[HSE06 hybrid DFT] monoclinic HfO2 [P21/c], N on O's site, site 4e at 0.43 0.17 0.66: full width at half maximum of the emission band at 300 K for electron capture at charge 0 = 0.70 eV